Computed values

At the r²SCAN+DMFT at 600 K with a fixed double counting level, Nb3Fe20B6 (Fm-3m) shows a magnetic-ion PDOS normalized to the total DOS at the poorer DMFT gap edge (0 when the gap is absent or determined by a wide band) of 0.00 % and an average long-lived magnetic moment of the Fe atoms from DMFT of 0.72 Bohr magnetons.